gas-phase ion-pair formation e⁻ + TiCl3(hmds) → TiCl3⁻ + hmds⁺ (rearranged) + e⁻, hmds: bis(trimethylsilyl)amido by r2SCAN-D4//ωB97X-D3(BJ) (remark: not checked against measurements) → thermochemical threshold E$_{th}$(0 K) 7.72 eV
gas-phase dissociative ionization e⁻ + Ga(OH)(Me-amd)2 → Ga(OH)(Me-amd) + Me-amd⁺ (rearranged) + 2 e⁻, Me-amd: N,N'-dimethylacetamidinato by r2SCAN-D4//ωB97X-D3(BJ) (remark: not checked against measurements) → thermochemical threshold E$_{th}$(0 K) 11.71 eV
gas-phase dissociative electron attachment e⁻ + BMe3(thf) → BMe2(thf)⁻ (as loosely held pieces) + CH3, thf: tetrahydrofuran by ωB97M-V//ωB97X-D3(BJ) (remark: not checked against measurements) → thermochemical threshold E$_{th}$(0 K) 4.40 eV
the gas-phase dissociative ionization e⁻ + ZrCl2(NMe2) → ZrCl2 + NMe2⁺ (rearranged) + 2 e⁻ by r2SCAN-D4//ωB97X-D3(BJ) (remark: not checked against measurements) → thermochemical threshold E$_{th}$(0 K) 9.95 eV